## amorphous Al<sub>2</sub>O<sub>3</sub> on an amorphous InGaZn<sub>4</sub>O<sub>7</sub> substrate, Ga atom (bonded to 5 O at 1.88 to 2.02 Å; bonded to the added O; 0.3 Å into the amorphous InGaZn4O7 from the interface) at interstitial O (charge -2; 0.6 Å into the amorphous Al2O3 from the interface) in a stack
HSE06 results
remark: one small model of the interface; includes a wider rearrangement of the stack
intrinsic-atomic-orbital (IAO) charge of Ga (ground state): 1.07 e